CsAgZrTe3 (space group P21/m) by r2SCAN+rVV10 -> density 5.82 g/cm³, energy above competing phases -9 meV/atom, cohesive energy 3.88 eV/atom
rock-salt YS (space group Fm-3m), (100) slab by DFT (r2SCAN) -> work function 2.25 eV
SrCd11Zn4S16 (space group I-42m) by r2SCANh -> theoretical band gap with spin-orbit coupling 2.39 eV, density 4.48 g/cm³, energy above competing phases 48 meV/atom
orthorhombic CaHfO3 (space group Pnma) by derived from a search for surface states (r2SCAN) (remark: may differ on a face or cut of like energy) -> share of the crystal's semilocal gap that the face keeps 69 %
ScPtCu2 (space group I4/mmm), (110) slab by DFT (r2SCAN) -> work function 4.10 eV
TaXe8I7F56 (space group I4), (001) slab by r2SCAN+rVV10 -> surface energy 0.14 J/m²
SrMgAu (space group Pnma), (101) slab by DFT (r2SCAN) -> adsorption energy of H by r2SCAN -0.537 eV, adsorption energy of CO by r2SCAN -0.70 eV, adsorption energy of H less that of CO by r2SCAN 0.17 eV
BaSm2W4O16 (space group C2/c) by hybrid DFT (HSE06) (remark: 4f moments left out) -> net magnetic moment 0.00 μB per atom
CeIr3 (space group R-3m), (02-21) surface by DFT (r2SCAN) -> surface energy 2.02 J/m²
K2Zn3Te4 (space group Ibam), (011) slab by r2SCAN+rVV10 -> surface energy 0.36 J/m²
Rb3Tl3Bi2 (space group Cmcm) by r2SCAN+rVV10 -> density 6.75 g/cm³, energy above competing phases 5 meV/atom, cohesive energy 2.16 eV/atom, states at Fermi level 0.26 per eV per atom
YMoN3 (space group C2/c) by hybrid DFT (HSE06) -> theoretical least direct gap 3.23 eV